Simulation summary

PBEsol run on YbAuIn (space group P-62m) finished: phonon-limited TCR at room temperature with SOC = 0.343 % per K